Calculated properties

HSE06 gives the (110) facet of B1 ZrN (t_film = 9.7 Å) a density of states within about 0.2 eV of the Fermi energy of 0.312 states/eV per atom.
r2SCAN+rVV10 predicts that the (110) facet of WSnS3Te (No. 44) (t_film = 10.5 Å) has a density of states within about 0.2 eV of the Fermi energy of 0.189 states/eV per atom.
HSE06 gives ordered W0.5Mo0.5Si0.5Ge1.5 (No. 8) a density of states within about 0.2 eV of the Fermi energy of 0.075 states/eV per atom.
HSE06 gives a slab cut parallel to the (11-20) plane of NbInS2 (ca. 8 Å thick, outermost niobium exchanged for tantalum) (remark: doubtful) a density of states within about 0.2 eV of the Fermi energy of 0.412 states/eV per atom.
r2SCAN predicts that CoSn4 (No. 68) has a density of states within about 0.2 eV of the Fermi energy of 0.403 states/eV per atom.
LDA gives Cr2AlC (R-3m) a density of states within about 0.2 eV of the Fermi energy of 0.861 states/eV per atom, a Fermi velocity averaged over the Fermi surface of 2.214 10⁵ m/s, a spin polarisation of the electronic states near the Fermi level of -30.83 % and a maximum local spin moment of 0.622 μ_B.
HISS gives the (100) surface of Sc2Zn (I4/mmm) (6.5 Å film) a density of states within about 0.2 eV of the Fermi energy of 0.830 states/eV per atom.
WC predicts that the (100) facet of CaRuCoSi2 (No. 119) (t_film = 12.0 Å) has a density of states within about 0.2 eV of the Fermi energy of 0.618 states/eV per atom.
WC gives Ba2Bi (No. 139) a density of states within about 0.2 eV of the Fermi energy of 0.511 states/eV per atom.
r2SCAN+SOC predicts that the (10-11) surface of Pt2Ag3 (R-3m) (7.2 Å film) has a density of states within about 0.2 eV of the Fermi energy of 0.515 states/eV per atom.
vdW-DF predicts that Pt3Cu4 (R3m) has a density of states within about 0.2 eV of the Fermi energy of 0.478 states/eV per atom.
r2SCAN+D3(BJ) predicts that the (001) facet of Sr2Ga3 (No. 63) (t_film = 8.6 Å) has a density of states within about 0.2 eV of the Fermi energy of 0.669 states/eV per atom.
r2SCAN predicts that a slab cut parallel to the (10-10) plane of Mn3Ga (~9 Å thick) (remark: not the ground state) has a density of states within about 0.2 eV of the Fermi energy of 0.787 states/eV per atom, a spin polarisation of the electronic states near the Fermi level of -32.94 % and a maximum local spin moment of 3.433 μ_B.
HSE06 predicts that the (100) facet of LaSnO (No. 129) (t_film = 4.0 Å) (remark: doubtful) has a density of states within about 0.2 eV of the Fermi energy of 0.158 states/eV per atom.
PBEsol gives the (100) surface of ZrCoSi (Pnma) (16.0 Å film) a density of states within about 0.2 eV of the Fermi energy of 0.775 states/eV per atom.
HSE03 gives the (100) surface of MgAg2Cu (I4/mmm) (8.0 Å film) a density of states within about 0.2 eV of the Fermi energy of 0.303 states/eV per atom.
PBEsol gives the (010) facet of MnFe4Ni (No. 38) (t_film = 8.5 Å) a density of states within about 0.2 eV of the Fermi energy of 1.394 states/eV per atom, a spin polarisation of the electronic states near the Fermi level of -11.54 % and a maximum local spin moment of 3.779 μ_B.
MGGAC predicts that a (110) film of Ti3V (about 11 Å thick, with Ta for the outermost Ti) has a density of states within about 0.2 eV of the Fermi energy of 1.510 states/eV per atom.
LDA predicts that the (010) surface of In6Ga2Bi (C2/m) (7.0 Å film) has a density of states within about 0.2 eV of the Fermi energy of 0.457 states/eV per atom.
HSE06 gives the (010) facet of Hf6In5Sb (No. 65) (t_film = 19.8 Å) a density of states within about 0.2 eV of the Fermi energy of 0.478 states/eV per atom.
vdW-DF-C09 predicts that the (001) facet of ordered ScTa0.5Nb0.5Ge (No. 115) (t_film = 7.4 Å) (remark: doubtful) has a density of states within about 0.2 eV of the Fermi energy of 1.017 states/eV per atom.
HISS predicts that Hf2NbTe6 (No. 12) has a density of states within about 0.2 eV of the Fermi energy of 0.370 states/eV per atom.
HSE06 predicts that the (11-20) facet of CaLa2P (No. 166) (t_film = 6.0 Å) has a density of states within about 0.2 eV of the Fermi energy of 1.157 states/eV per atom.
optB88-vdW gives a slab cut parallel to the (100) plane of In8Al (~10 Å thick) a density of states within about 0.2 eV of the Fermi energy of 0.462 states/eV per atom.
MVS predicts that Ag6Al (No. 148) has a density of states within about 0.2 eV of the Fermi energy of 0.289 states/eV per atom.
HISS+SOC predicts that the (100) facet of ZrAu3 (No. 59) (t_film = 9.6 Å) has a density of states within about 0.2 eV of the Fermi energy of 0.491 states/eV per atom.
r2SCAN predicts that a slab cut parallel to the (110) plane of TaCuZn2 (ca. 8 Å thick, outermost copper exchanged for nickel) has a density of states within about 0.2 eV of the Fermi energy of 0.509 states/eV per atom.
HSE06 predicts that a slab cut parallel to the (11-20) plane of PtB (ca. 9 Å thick, outermost platinum exchanged for silver) has a density of states within about 0.2 eV of the Fermi energy of 0.132 states/eV per atom.
HSE06 predicts that the (100) surface of Ag3Cu (P4/nmm) (7.1 Å film) has a density of states within about 0.2 eV of the Fermi energy of 0.231 states/eV per atom.
WC gives a (100) film of La2Ru2Ga2C (about 13 Å thick (on the ordered crystal's own axes), with In for the outermost Ga) a density of states within about 0.2 eV of the Fermi energy of 0.631 states/eV per atom.
r2SCAN gives CoAl (No. 156) a density of states within about 0.2 eV of the Fermi energy of 0.532 states/eV per atom, a spin polarisation of the electronic states near the Fermi level of -40.29 % and a maximum local spin moment of 1.775 μ_B.
r2SCAN predicts that the (110) surface of Au3Ag2 (P4/m) (4.5 Å film) has a density of states within about 0.2 eV of the Fermi energy of 0.214 states/eV per atom.